formula; symmetry; method; result
TaBaTlS4; P21/m; r2SCAN+rVV10; "3p-projected electron count per S site in the occupied bands 4.7; occupied S 3p band centre relative to the VBM -1.53 eV"
BiSr4O6; R-3c; r²SCAN; "⟨q_Bader⟩(Sr) 1.58 e; ⟨q_Bader⟩(Bi) 1.99 e; ⟨q_Bader⟩(O) -1.38 e"
ReTl2KF8; P2/m; HSE06; calculated bandgap 1.64 eV
LaAgSe2; R-3m; r2SCAN + spin-orbit coupling; "SOC-induced valence-band spin splitting 0.00 meV; spin-splitting coefficient αVB 0.00 eV Å; energy separation of the spin-split conduction bands 0.00 meV; coefficient α of the linear-in-k spin splitting in the conduction band 0.00 eV Å"
GaCuHf2; Amm2; r²SCAN; "CIE 1976 lightness 73; a* 4; CIELAB b* 9; metric chroma C*ab 10"
Mo4ThCs4O16; P2/c; r²SCAN; "average atomic basin volume of cesium from Bader analysis 35.2 Å³; average atomic basin volume of thorium from Bader analysis 17.3 Å³; average atomic basin volume of molybdenum from Bader analysis 11.2 Å³; average atomic basin volume of oxygen from Bader analysis 17.7 Å³"
Mn3Rb2CsCl9; R-3m; r2SCAN+U+rVV10; effective mass of electrons 6.20 m₀
GaCaTlO4; Cmcm; r2SCAN shifted to the HSE06 gap; "calculated absorption threshold measured from the band-gap energy 0.12 eV; direct absorption edge (α = 10 μm⁻¹) 3.34 eV; absorption coefficient at 589 nm from direct transitions 0.00 per μm; limiting efficiency of a 0.5-micrometre-thick solar cell based on the direct absorption spectrum 14.8 %"
Sn4Au2Ag; R-3m; r²SCAN; calculated bandgap 0.00 eV
InRhNiLa; Pmma; r²SCAN; "Re εr at 633 nm wavelength -4.1; imaginary part of the dielectric constant at a wavelength of 633 nm 16"
Mo3TlTe3; P63/m; r2SCAN+rVV10; "11 component of the elastic stiffness tensor in Voigt notation 51.8 GPa; 12 component of the elastic stiffness tensor in Voigt notation 22.5 GPa; 13 component of the elastic stiffness tensor in Voigt notation 25.9 GPa; 33 component of the elastic stiffness tensor in Voigt notation 197 GPa; 44 component of the elastic stiffness tensor in Voigt notation 27.1 GPa"
K2NiF4-type RuBa2O4; I4/mmm; r²SCAN; magnetization M 0.29 μ_B/atom
FeTl2CsCl5; I4/mcm; r2SCAN+U+rVV10 shifted to the HSE06 gap; "direct absorption edge (α = 1 μm⁻¹) 3.90 eV; calculated absorption threshold measured from the band-gap energy 0.39 eV; direct absorption edge (α = 10 μm⁻¹) 5.23 eV; absorption coefficient at 589 nm from direct transitions 0.00 per μm; limiting efficiency of a 0.5-micrometre-thick solar cell based on the direct absorption spectrum 0.2 %"
SnSbO4; Cmmm; r²SCAN; "shear modulus 81.0 GPa; Young's modulus 212 GPa; Poisson's ratio σ 0.31; ρ_calc 6.60 g/cm^3; modulus of hydrostatic compression 182 GPa; elastic anisotropy (universal index) 1.8"
LaAgAu4Ga2; R-3m; r²SCAN; "shortest Au–Ga distance 2.69 Å; shortest Ag–Au distance 2.81 Å; shortest La–Au distance 3.14 Å"
Pa4Na3RbO12; Im-3; r²SCAN; volume 15.1 Å³/atom
Au6Pd5Mn; Cmmm; r²SCAN; formation energy per atom -0.20 eV/atom
Pb2CaCs3Cl9; P-3m1; r2SCAN+rVV10; occupied Cl 3p band centre relative to the VBM -2.15 eV
NbHf5; P-62m; r²SCAN; number of electrons outside the atoms per formula unit 0.02
C12H12ClNO2S3; P-1; r2SCAN+rVV10; "n-type DOS effective mass 4.4 m₀; effective DOS Nc (T = 300 K) 2.4e+20 per cm³; energy separation to the next conduction band 0.08 eV; effective hole mass 4.4 m₀; hole DOS effective mass 3.8 m₀; VB effective density of states at room temperature 1.9e+20 per cm³"
Zn2IrSi; P63/mmc; r²SCAN; bulk modulus K 167 GPa
FeLi6N4; P42/nmc; HSE06; calculated bandgap 1.72 eV
PtAsP; P21/c; r²SCAN; "44 component of the elastic stiffness tensor in Voigt notation 86.2 GPa; 55 component of the elastic stiffness tensor in Voigt notation 67.0 GPa; 66 component of the elastic stiffness tensor in Voigt notation 95.7 GPa; 15 component of the elastic stiffness tensor in Voigt notation 24.8 GPa; 25 component of the elastic stiffness tensor in Voigt notation -8.7 GPa; 35 component of the elastic stiffness tensor in Voigt notation -3.4 GPa"
K2Cu3P4O12F4; P21/c; r2SCAN+U; formation energy per atom -2.27 eV/atom